Calculated properties

Compound, Symmetry, System, Method, Remark, Result
amorphous gallium zinc oxide with an atomic Ga:Zn ratio of 2:1, -, "Ga atom (neighbours O at 1.81, 1.81, 1.92 and 1.93 Å; nearest metal Zn at 2.85 Å; 3.94 Å from the defect) at an O vacancy (charge +1; the missing O was bonded to 2 Ga and 1 Zn; nearest metals Zn at 1.6 Å, Ga at 1.7 Å, Ga at 2.7 Å, Ga at 3.2 Å and Ga at 3.5 Å)", LAK on r²SCAN geometries, not checked against measurements; a learned potential made the glass; the isotropic part lacks core polarization; this form is never the stable one in HSE06, isotropic ⁶⁹Ga hyperfine coupling -12.4 MHz; principal ⁶⁹Ga hyperfine value (smallest in size) -11.8 MHz; principal ⁶⁹Ga hyperfine value (middle in size) -12.5 MHz; principal ⁶⁹Ga hyperfine value (largest in size) -12.7 MHz
aqueous cleavage of the Si-N bond of SiF2-NH in the ring SiF2NH(SiH2NH)2 (a cluster model of silicon nitride) by water, -, "associative pathway in pure water, 3 extra explicit H2O", r²SCAN-D4/SMD//B3LYP-D4, this method missed its lab check; ωB97M-V's Si-N barriers are far below those from measured etch rates, "Gibbs energy barrier at 25 °C (largest rise from the reactants or any minimum reached first) 52.5 kJ/mol; log10 of the Eyring rate per bond in s⁻¹ (25 °C, in pure water) 3.6"
wurtzite AlN, P63mc, "interstitial N next to interstitial N, charge +2, atom: N with 2 N at 1.28 to 1.37 Å and 1 Al at 1.87 Å, part of the defect", HSE06 ΔSCF on r²SCAN geometries, such values missed their lab check, core-level N 1s binding-energy shift (relative to the perfect crystal) 5.99 eV
"(2×2)-O/Ru(0001) (0.25 ML, hcp hollow)", -, "C atom (bonded to H, C and S, and to Ru of the surface) of intact adsorbed thiophene, adsorption density 0.99 nm⁻²", r²SCAN ΔSCF on r²SCAN+rVV10 geometries, "its lab check passed, but had no case like this; partly dissociated, with a bond stretched by over 18%; a bond of the surface opens", "core-level C 1s binding energy (from the Fermi level, calibrated to one measured line) 284.04 eV"
the reaction CoH(PF2)(PF3)* → CoH(PF2)* + PF3* on Al/Co-terminated CoAl(110), -, -, harmonic transition-state theory on RPBE//rev-vdW-DF2, an earlier saddle may be higher, "log10 of the forward rate constant in s⁻¹ (200 °C) 1.6; log10 of the forward rate constant in s⁻¹ (300 °C) 3.5; log10 of the forward rate constant in s⁻¹ (400 °C) 4.8; log10 of the backward rate constant in s⁻¹ (300 °C, per site at unit coverages) 3.3"
adlayer of RhCp on Rh(211), -, supercell area of 1.07 nm², optB88-vdW//rev-vdW-DF2, "not checked against measurements; at best metastable in rev-vdW-DF2; a forced packing, past saturation", "mean formation energy per adsorbate (4.7 per nm², against Rh(s), CH4(g) and H2(g)) 5.38 eV"
the aqueous cleavage of the Si-C bond of Si(OH)3-CH2SiH3 (a cluster model of SiC or SiCO) by water (helped by NH3), -, "3 further explicit waters, etchant at 1 mol/L, associative path", PBE0-D3(BJ)/SMD//B3LYP-D4, this method missed its lab check, "Gibbs energy of the reactant complex relative to the separated reactants (25 °C) 8.5 kJ/mol; Gibbs energy of the first transition state relative to the separated reactants (Si-O forms and H transfer, 25 °C) 63.5 kJ/mol; Gibbs energy of the intermediate relative to the separated reactants (adduct, 25 °C) 59.8 kJ/mol; Gibbs energy of the second transition state relative to the separated reactants (Si-C breaks and H transfer, 25 °C) 131.9 kJ/mol; Gibbs energy of the product complex relative to the separated reactants (25 °C) -65.8 kJ/mol"
gallium nitride (GaN), -, "vacancy-As pair (V(Ga)–As(N)), overall spin moment 0 μB when the defect charge is -1, 1 μB when it is -2", HISS, the same atoms are lower as another defect; one charge is never the lowest (negative U), mass-weighted displacement ΔQ between the charge states (-1/-2) 3.90 amu^½ Å; largest displacement of an atom between the charge states (-1/-2) 0.45 Å
nitrogen-on-oxygen substitutional defect in amorphous indium-gallium-zinc oxide (In:Ga:Zn molar ratio of 1:1:2), -, -, HSE06 (relaxed in HSE06), "a learned potential made the glass; not checked against measurements, and a related check on crystals missed", standard deviation over sites of the transition level (+1/-1) 0.33 eV; standard deviation over sites of the transition level (+1/0) 0.48 eV; standard deviation over sites of the transition level (0/-1) 0.31 eV; standard deviation over sites of the transition level above valence band (+1/-1) 0.32 eV; standard deviation over sites of the transition level above valence band (+1/0) 0.49 eV; standard deviation over sites of the transition level above valence band (0/-1) 0.28 eV
amorphous indium gallium zinc oxide with an atomic ratio of In:Ga:Zn = 1:1:4, -, "O atom (bonded to 1 In and 3 Zn; 2.65 Å from the defect) at interstitial H (charge -1; as a hydroxyl; nearest metals Ga at 2.5 Å, Zn at 2.6 Å, Zn at 2.6 Å, In at 2.6 Å and Zn at 2.7 Å)", DFT (r2SCAN), "not checked against measurements; a learned potential made the glass; it may ionize in a larger cell; metals trap two of the electrons, and in HSE06 such forms are almost never as stable as charge +1; without the cell's charged background, about 0.2 eV higher per unit of positive charge; with the core hole its sign may differ", initial-state O 1s binding-energy shift (relative to its element's mean in the defect-free film) 0.09 eV; initial-state O 1s binding-energy shift (relative to the same atom without the defect) -0.14 eV
HfF4(100) facet, -, "reaction Hf(hfac)* + 3 F* → Hf vacancy + HfF3(hfac)(g) at a top Hf atom (originally bonded to 6 F), 1.52 nm² supercell", rev-vdW-DF2//r²SCAN+rVV10, not checked against measurements, desorption energy of the etch product 3.16 eV
SiF2CH3(a) → SiFCH3(a) + F(a) on the (110) face of CsCl-prototype RuSi terminated by both Ru and Si, -, -, harmonic transition-state theory on RPBE//rev-vdW-DF2, -, "log10 of the forward rate constant in s⁻¹ (200 °C) 4.6; log10 of the forward rate constant in s⁻¹ (300 °C) 6.0; log10 of the forward rate constant in s⁻¹ (400 °C) 7.0; log10 of the backward rate constant in s⁻¹ (300 °C, per site at unit coverages) 10.7"
(101)-oriented α-cristobalite SiO2 with a single-silanol surface concentration of 4.9 × 10¹⁴ cm⁻², -, "Hf atom (in Cl2HHfS; bonded to 2 Cl and S, and to 2 O of the surface) of the adsorbed product of the step O-HfCl3* + H2S → O-HfCl2(SH)* + HCl (earlier: HfCl4 binds at O-H and loses Cl as HCl), adsorption density 0.61 nm⁻²", PBEsol ΔSCF on r²SCAN+rVV10 geometries, not checked against measurements; the product may have lower forms; less sure for a transition metal in a compound, core-level Hf 4f7/2 binding-energy shift (relative to Hf bonded to 4 Cl in gaseous HfCl4) -1.30 eV
amorphous Ga-Zn oxide (Ga:Zn = 5:1), -, "O atom (of a hydroxyl; neighbours Ga at 1.88 Å (which has 4 O), Ga at 2.00 Å (5 O); H at 0.975 Å; 0.97 Å from the defect) at interstitial H (charge -1; as a hydroxyl; nearest metals Ga at 2.4 Å, Ga at 2.6 Å, Ga at 2.6 Å, Ga at 2.8 Å and Zn at 2.8 Å)", HSE06 on r²SCAN geometries, "such values missed their lab check; a learned potential made the glass; it may ionize in a larger cell; metals trap two of the electrons, and in HSE06 such forms are almost never as stable as charge +1; includes a lasting rearrangement of the glass", quadrupole coupling C_Q of ¹⁷O 7.19 MHz; field-gradient asymmetry η 0.62
an isolated pair of neutral Ca and Bi atoms, -, "lowest electronic state found, relative to the separate atoms", scalar-relativistic LDA, "not checked against measurements; lacks spin-orbit coupling, which matters here", interaction energy (1.1 Å apart) 134.7 eV; interaction energy (1.2 Å apart) 92.30 eV; interaction energy (1.3 Å apart) 63.51 eV; interaction energy (1.4 Å apart) 43.15 eV; interaction energy (1.5 Å apart) 29.22 eV; interaction energy (1.6 Å apart) 19.70 eV
NaAuSn, "Pnma, #62", "geometry optimized at the r²SCAN level, axis convention b < a < c", LAK + Boltzmann transport with a constant mean free path, not checked against measurements, "transverse orbital magnetoresistance Δρ/ρ (averaged over three axes, with field times mean free path at 100 T nm) 1.2 %; transverse orbital magnetoresistance Δρ/ρ (averaged over three axes, with field times mean free path at 1000 T nm) 36 %; longitudinal orbital magnetoresistance Δρ/ρ (averaged over three axes, with field times mean free path at 100 T nm) 0.55 %; longitudinal orbital magnetoresistance Δρ/ρ (averaged over three axes, with field times mean free path at 1000 T nm) 10 %"